When an In atom (bonded to 5 O; 3.94 Å from the defect) at interstitial H (charge +1; as a hydroxyl; nearest metals Ga at 2.4 Å, Zn at 2.4 Å, In at 3.1 Å, Ga at 3.3 Å and Ga at 3.3 Å) in low-density non-crystalline InGaZnO₄ (mass density 5.24 g/cm³) is calculated with r2SCAN (remark: not checked against measurements; a learned potential made the glass; without the cell's charged background, about 0.2 eV higher per unit of positive charge; with the core hole its sign may differ), the initial-state In 1s binding-energy shift (relative to its element's mean in the defect-free film) is 0.09 eV and the initial-state In 1s binding-energy shift (relative to the same atom without the defect) is 0.30 eV.